{"formula": "amorphous phase of In-Ga-Zn-O with 10:1:1 cation stoichiometry", "case": "O atom (bonded to 3 In and 1 Zn at 2.02 to 2.33 Å), pristine structure from quench run 5", "xc": "HSE06 on r²SCAN geometries", "remark": "such values missed their lab check; a learned potential made the glass", "¹⁷O QCC (C_Q) [MHz]": 2.40}
{"formula": "non-crystalline In-Ga oxide of metal composition In:Ga = 1:5", "case": "O atom (bonded to 3 Ga; 2.39 Å from the defect) at an O vacancy holding one H (charge +1; as H on metal; the missing O was bonded to 4 Ga; nearest metals Ga at 1.9 Å, Ga at 2.1 Å, Ga at 2.5 Å, Ga at 2.7 Å and Ga at 3.0 Å)", "xc": "r2SCAN", "remark": "such values missed their lab check; a learned potential made the glass; the structure isn't a minimum in HSE06; includes a lasting rearrangement of the glass", "¹⁷O QCC (C_Q) [MHz]": 5.55, "asymmetry parameter η of the electric field gradient tensor": 0.25}
{"formula": "amorphous phase of In-Ga-Zn-O with 4:1:1 cation stoichiometry", "case": "O atom (bonded to 3 In and 1 Ga; 2.27 Å from the defect) at an O vacancy (charge +2; the missing O was bonded to 2 In and 1 Ga; nearest metals In at 2.0 Å, Ga at 2.1 Å, In at 2.7 Å, Zn at 3.1 Å and Ga at 3.1 Å)", "xc": "HSE06 on r²SCAN geometries", "remark": "such values missed their lab check; a learned potential made the glass", "¹⁷O QCC (C_Q) [MHz]": 2.95}
{"formula": "a-InGaZnO4 (cooling rate 270 K/ps)", "case": "O atom (bonded to 2 In and 1 Ga; 2.49 Å from the defect) at an O vacancy (charge +2; the missing O was bonded to 1 In and 2 Ga; nearest metals Ga at 2.0 Å, In at 2.1 Å, In at 2.8 Å, Ga at 3.0 Å and Ga at 3.1 Å)", "xc": "LAK on r²SCAN geometries", "remark": "such values missed their lab check; a learned potential made the glass", "¹⁷O QCC (C_Q) [MHz]": 5.31}
{"formula": "amorphous In-Ga-Zn oxide (In:Ga:Zn = 1:4:1)", "case": "O atom (bonded to 2 Ga and 2 Zn at 1.86 to 2.14 Å), defect-free, quenched sample 6", "xc": "r2SCAN", "remark": "such values missed their lab check; a learned potential made the glass", "¹⁷O QCC (C_Q) [MHz]": 3.32, "asymmetry parameter η of the electric field gradient tensor": 0.57}
{"formula": "non-crystalline In-Zn oxide of metal composition In:Zn = 1:5", "case": "O atom (bonded to 3 In and 1 Zn; 3.56 Å from the defect) at an O vacancy with one H 3.5 Å away (charge -1; as H on metal; the missing O was bonded to 1 In and 3 Zn; the metals nearest to the vacant site are In at 1.6 Å, Zn at 1.9 Å, Zn at 2.6 Å, Zn at 2.6 Å and Zn at 3.0 Å)", "xc": "LAK on r²SCAN geometries", "remark": "such values missed their lab check; a learned potential made the glass; metals trap two of the electrons, and in HSE06 such forms are almost never as stable as charge +1; includes a lasting rearrangement of the glass", "¹⁷O QCC (C_Q) [MHz]": -1.52}
{"formula": "non-crystalline In-Ga oxide of metal composition In:Ga = 2:1", "case": "O atom (bonded to 2 In and 1 Ga; 2.71 Å from the defect) at an O vacancy (charge 0; the missing O was bonded to 4 In; nearest metals In at 1.7 Å, In at 1.9 Å, In at 2.3 Å, In at 2.4 Å and Ga at 3.5 Å)", "xc": "r2SCAN", "remark": "such values missed their lab check; a learned potential made the glass; it may ionize in a larger cell", "¹⁷O QCC (C_Q) [MHz]": 5.22, "asymmetry parameter η of the electric field gradient tensor": 0.49}
{"formula": "amorphous In-Ga-Zn oxide (In:Ga:Zn = 3:2:1)", "case": "O atom (bonded to 3 In at 2.06 to 2.26 Å), defect-free, quenched sample 8", "xc": "r2SCAN", "remark": "such values missed their lab check; a learned potential made the glass; the sign means little, as η is near 1", "¹⁷O QCC (C_Q) [MHz]": -5.15, "asymmetry parameter η of the electric field gradient tensor": 0.97}
{"formula": "amorphous phase of In-Ga-Zn-O with 2:1:3 cation stoichiometry", "case": "O atom (bonded to 2 In and 2 Zn; 2.79 Å from the defect) at an O vacancy with one H 3.7 Å away (charge +1; as H on metal; the missing O was bonded to 3 In and 2 Zn; the metals nearest to the vacant site are Zn at 2.2 Å, In at 2.2 Å, In at 2.3 Å, In at 2.5 Å and Zn at 2.5 Å)", "xc": "LAK on r²SCAN geometries", "remark": "such values missed their lab check; a learned potential made the glass", "¹⁷O QCC (C_Q) [MHz]": -3.15}
{"formula": "amorphous phase of In-Ga-Zn-O with 1:3:6 cation stoichiometry", "case": "O atom (bonded to 2 Ga and 1 Zn at 1.84 to 2.16 Å), pristine structure from quench run 5", "xc": "r2SCAN", "remark": "such values missed their lab check; a learned potential made the glass; the sign means little, as η is near 1", "¹⁷O QCC (C_Q) [MHz]": 4.43, "asymmetry parameter η of the electric field gradient tensor": 0.93}
{"formula": "non-crystalline In-Ga oxide of metal composition In:Ga = 1:1", "case": "O atom (bonded to 1 In and 2 Ga at 1.85 to 2.12 Å), pristine structure from quench run 5", "xc": "r2SCAN", "remark": "such values missed their lab check; a learned potential made the glass", "¹⁷O QCC (C_Q) [MHz]": 5.75, "asymmetry parameter η of the electric field gradient tensor": 0.74}
{"formula": "non-crystalline Ga-Zn oxide of metal composition Ga:Zn = 5:1", "case": "O atom (bonded to 2 Ga and 1 Zn; 3.69 Å from the defect) at an O vacancy holding two H (charge +2; as one H on metal and a hydroxyl; the missing O was bonded to 3 Ga; nearest metals Ga at 1.8 Å, Ga at 1.8 Å, Ga at 2.5 Å, Ga at 3.3 Å and Ga at 3.4 Å)", "xc": "r2SCAN", "remark": "such values missed their lab check; a learned potential made the glass", "¹⁷O QCC (C_Q) [MHz]": 5.23, "asymmetry parameter η of the electric field gradient tensor": 0.53}
{"formula": "non-crystalline In-Zn oxide of metal composition In:Zn = 5:1", "case": "O atom (neighbours In at 2.17 Å (which has 6 O), In at 2.17 Å (6 O), In at 2.24 Å (6 O), In at 2.30 Å (5 O); 2.86 Å from the defect) at an O vacancy with one H 2.1 Å away (charge -1; as H on metal; the missing O was bonded to 3 In; the metals nearest to the vacant site are In at 1.7 Å, In at 1.8 Å, In at 2.2 Å, In at 3.6 Å and In at 3.9 Å)", "xc": "HSE06 on r²SCAN geometries", "remark": "such values missed their lab check; a learned potential made the glass; the structure isn't a minimum in HSE06; metals trap two of the electrons, and in HSE06 such forms are almost never as stable as charge +1", "¹⁷O QCC (C_Q) [MHz]": -3.07, "asymmetry parameter η of the electric field gradient tensor": 0.58}
{"formula": "non-crystalline Ga-Zn oxide of metal composition Ga:Zn = 1:2", "case": "O atom (bonded to 1 Ga and 3 Zn; 3.41 Å from the defect) at interstitial H (charge +1; as a hydroxyl; nearest metals Zn at 2.3 Å, Zn at 2.4 Å, Ga at 2.5 Å, Zn at 2.8 Å and Zn at 3.0 Å)", "xc": "HSE06 on r²SCAN geometries", "remark": "such values missed their lab check; a learned potential made the glass", "¹⁷O QCC (C_Q) [MHz]": -3.80}
{"formula": "non-crystalline In-Ga oxide of metal composition In:Ga = 3:1", "case": "O atom (bonded to 2 In and 1 Ga; 2.90 Å from the defect) at an O vacancy (charge +2; the missing O was bonded to 3 In; nearest metals In at 2.5 Å, In at 2.6 Å, In at 2.9 Å, Ga at 3.1 Å and In at 3.2 Å)", "xc": "r2SCAN", "remark": "such values missed their lab check; a learned potential made the glass; includes a lasting rearrangement of the glass", "¹⁷O QCC (C_Q) [MHz]": 3.94, "asymmetry parameter η of the electric field gradient tensor": 0.20}
{"formula": "non-crystalline Ga-Zn oxide of metal composition Ga:Zn = 2:1", "case": "O atom (bonded to 2 Ga and 1 Zn; 1.74 Å from the defect) at interstitial H (charge -1; as a hydroxyl; nearest metals Zn at 2.4 Å, Ga at 2.4 Å, Ga at 2.4 Å, Zn at 2.5 Å and Ga at 2.6 Å)", "xc": "HSE06 on r²SCAN geometries", "remark": "such values missed their lab check; a learned potential made the glass; metals trap two of the electrons; includes a lasting rearrangement of the glass; the sign means little, as η is near 1", "¹⁷O QCC (C_Q) [MHz]": -4.11}